Computed values

compound; space group; case; method; remark; result; experimental value
lithium zirconium molybdenum oxide (Li₂ZrMoO₆); #146; -; AM05; doubtful; harmonic mean of the directional hole effective masses 2.857 m_0; -
Ge₄STeSe₂; #6; -1.5% biaxial (001) strain at constant perpendicular cell length; rVV10; -; "harmonic mean of the directional hole effective masses 0.863 m_0; E_strained − E_unstrained 3.421 meV/atom; direction-averaged in-plane stress σip (positive for tension) -1.472 GPa"; -
aluminum antimonide (AlSb); -; -0.5% uniaxial strain parallel to [111]; r2SCAN; -; harmonic mean of the directional hole effective masses 0.204 m_0; unstrained AlSb (F-43m): hole mass = 0.4 m_e
thiogallate-type CdAl₂S₄; -; biaxial ε∥ = +1.2%, (110) plane; PBEsol; doubtful; harmonic mean of the directional hole effective masses 1.425 m_0; -
yttrium scandium gallium nitride (YScGaN₃); #107; -; PBEsol; doubtful; harmonic mean of the directional hole effective masses 0.397 m_0; -
Li₂Si₂O₅; #37; biaxial ε∥ = +2%, (001) plane; PBEsol; doubtful; harmonic mean of the directional hole effective masses 4.044 m_0; -
magnesium lead aluminum oxide (MgPbAl₄O₈); #216; -; PBEsol; doubtful; harmonic mean of the directional hole effective masses 1.846 m_0; -
B₃Sb₂As; #44; -; SCAN; -; harmonic mean of the directional hole effective masses 0.209 m_0; -